| compound | system | functional | remark | relaxation volume for q = +1, E_F at the VBM [Å3] | Ω_rel for q = +1 with E_F at the conduction-band minimum [Å3] | ∂E^f/∂ε_biax, (001) plane, tensile ε > 0, q = +1, E_F = VBM [meV/%] | rate of change of the formation energy with uniaxial-stress tensile strain along [100], q = +1, Fermi energy at the valence band edge, lowest value over orientations [meV/%] | upper limit over orientations of the formation energy vs. tensile strain slope, uniaxial stress along [100], charge +1, Fermi energy at the valence band edge [meV/%] |
|---|---|---|---|---|---|---|---|---|
| corundum (Al₂O₃) | C_O-Cl_O complex, in its lowest form at each charge | HSE | not checked against measurements | 16.2 | 24.4 | -372 | -145 | -106 |